First-principles data

compound & symmetry & system & functional & remark & result \\
\hline
AlGa & R$\bar{3}$m & -1.5% (0001) biaxial strain & OFR2 & doubtful: the k-mesh, or the interpolation on it, may be too coarse & volume 16.1 Å³/atom \\
TiFe5B2 & Immm & - & PET-OMat-S (machine-learned potential) & - & lowest optical phonon at the zone centre (negative if imaginary) 109.0 cm⁻¹ \\